When NaRhS2 [P-3m1] is calculated with DFT-r2SCAN, the enthalpy of formation is -0.94 eV/atom.
When In10Ga4Se21 [P31c] (scheme: MBD-FI, parts: layers) is calculated with HSE06+TS (on r2SCAN+rVV10's structures), the HSE06+TS exfoliation energy is 19.5 meV/Å^2.
We ran DFT-r2SCAN on Ca3Hf7C7O3 [P4/mmm] and found that its magnetic moment is 0.00 μB/atom.
We ran DFT-HSE06 on ordered Ge0.25Si0.75 [R-3m] and found that its calculated electronic band gap is 0.96 eV.
We ran r2SCAN+rVV10 on Cu2MgI4 [I-42m] and found that its volume per atom is 31.6 Å³/atom.
When BaSrScWO5N [Imm2] is calculated with DFT-r2SCAN, the magnetic moment is 0.00 μB/atom.
We ran DFT-r2SCAN on a (211)-oriented L12 Ni3Pt surface [Pm-3m] and found that its surface energy γ is 2.22 J m⁻².
When gadolinium digermanate [P1] is calculated with DFT-r2SCAN (remark: the magnetic order is undecided), the largest atom-resolved magnetic moment is 6.88 μ_B, the saturation magnetisation μ_0M_s is 0.00 T and the energy of the lowest non-ferromagnetic order relative to the ferromagnetic state is -1 meV per magnetic atom.
When Li9N2Br3 [R-3c] is calculated with DFT-r2SCAN, the calculated density is 2.33 g/cm3 and the E_coh is 2.84 eV/atom.
We ran BEEF-vdW, on RPBE's structures on the (111) surface of Pt [Fm-3m] and found that its energy of adsorption Ead of hydrogen at the BEEF-vdW level is -0.24 eV, its ΔE_CO* (BEEF-vdW) is -1.49 eV and its ΔΔE_ads(H − CO) from DFT with BEEF-vdW is 1.25 eV.
We ran DFT-r2SCAN on NiCuZn2 [P4/mmm] and found that its G-modulus is 43 GPa and its E is 118 GPa.
We ran DFT-HSE06 on Cs2RbAl2AsSe3 [Pmn21] and found that its calculated minimum direct band gap is 0.46 eV and its calculated Eg (with SOC) is 0.42 eV.
When TlScO2(OH)2 [Pm] is calculated with r2SCAN+rVV10, the volume per atom is 11.4 Å³/atom.
When Ba7In4HfTa4O24 [R3m] is calculated with DFT-r2SCAN, the volume per atom is 14.2 Å³/atom.
When Rb6Cr2Se7 [C2] is calculated with r2SCAN+rVV10, the calculated density is 3.72 g/cm3, the decomposition energy ΔEd (compound minus competing phases) is 100 meV atom⁻¹ and the E_coh is 3.14 eV/atom.
When a (100)-oriented K2Ba3Hf2O5ClF5 surface [P4mm] is calculated with band alignment (HSE06, as a correction to r2SCAN+rVV10) (remark: from the mean of two faces 0.6 eV apart; a learned potential puts a cut that couldn't be used 0.48 J/m² lower), the minimum band offset relative to CdTe (HSE06) is -0.31 eV, the hole barrier height Φh from CdTe (HSE06, most stable facet) is -0.31 eV and the HSE06 CBO vs. CdTe at the lowest-energy facet is 3.50 eV.
When LiSr3CdAsS3 [R3m] is calculated with DFT-r2SCAN, the K0 is 51 GPa.
We ran DFT-r2SCAN on a (113)-oriented NbCo5 surface [P4/mmm] and found that its work function Φ is 4.90 eV.
When Bi (rhombohedral, R-3m) is measured, the work function is 4.34 eV. We ran r2SCAN+rVV10 on a (02-21)-oriented rhombohedral elemental bismuth surface and found that its work function Φ is 4.22 eV.
We ran r2SCAN+rVV10 on Rb2CuNbTe4 [Fddd] and found that its volume per atom is 36.1 Å³/atom.
We ran DFT-r2SCAN on a neutral missing sulfur atom in SrCuScS3 [Cmcm] (S-rich growth conditions) and found that its formation energy is 3.67 eV.
When LiCuSiS3 [Cc] is calculated with r2SCAN+rVV10, the volume per atom is 18.2 Å³/atom.
When Y2ZrO4F2 [P-3m1] is calculated with r2SCAN+rVV10, the magnetic moment is 0.00 μB/atom.
We ran DD-r2SCANH with spin-orbit coupling on BaHgS2 [I4/mcm] and found that its calculated electronic band gap is 2.97 eV.
When BaPdS [P63/mmc] is calculated with DFT-r2SCAN, the volume per atom is 23.6 Å³/atom.
When SiSF2 [Amm2] is calculated with evGW0 from r2SCAN, the evGW0 direct band gap is 8.77 eV.
We ran DFT-r2SCAN on a (110)-oriented PdInGa surface [F-43m] and found that its work function Φ is 4.38 eV.
We ran DFT-r2SCAN on Mn2Pd [I4/mmm] and found that its enthalpy of formation is -0.34 eV/atom.
When Ti2Mo3 [R-3m] is calculated with DFT-r2SCAN, the calculated density is 8.09 g/cm3, the decomposition energy ΔEd (compound minus competing phases) is -4 meV atom⁻¹, the E_coh is 5.38 eV/atom and the total DOS at the Fermi energy is 0.93 per eV per atom.
When a hydrogen interstitial in NbMo3B5 [Cmcm] is calculated with revTPSS, the binding energy of an extra hydrogen atom to the host lattice is -1.34 eV, the partial atomic volume of a single added H atom is 2.8 Å3 and the Δμ_tot of the cell upon incorporation of a single H atom is 0.00 μ_B.
When cobalt monophosphide [P21/c] is calculated with DFT-r2SCAN, the G-modulus is 108 GPa and the E is 274 GPa.
When CoAuO2 [P63/mmc] (spin-restricted) is calculated with r2SCAN+rVV10, the volume per atom is 10.8 Å³/atom.